{"formula": "Pb₂ZrTiO₆", "sg": "R3m", "case": "selenium-on-oxygen substitution (SeO), at the 9b lattice site, whose 1 titanium and 1 zirconium neighbours lie at a mean distance of 2.05 Å", "xc": "r2SCAN with HSE06 band edges", "remark": "a lower state may be missing; an unsure finite-size correction; the host's gap is unsure", "(6+/0) charge transition level above the VBM [eV]": 1.28, "(6+/0) charge transition level below the CBM [eV]": 2.59}
{"formula": "amorphous mixed oxide of indium, gallium and zinc in the atomic proportions 1:3:2", "case": "Ga atom (bonded to 5 O; 2.30 Å from the defect) at an O vacancy holding two H (charge 0; as two H on metals; the missing O was bonded to 1 Ga and 3 Zn; nearest metals Zn at 1.7 Å, Zn at 2.0 Å, Ga at 2.3 Å, Zn at 2.9 Å and Ga at 3.2 Å)", "xc": "r2SCAN meta-GGA", "remark": "not checked against measurements; a learned potential made the glass; with the core hole its sign may differ", "initial-state contribution to the Ga 1s binding energy shift from the average over Ga atoms in the defect-free film [eV]": 0.30, "initial-state ΔBE(Ga 1s) vs. the same atom without the defect [eV]": 0.51}